First-principles data

When ZnB2O4 (C2) is calculated with hybrid DFT (HSE06), the V/N is 9.8 A^3/atom.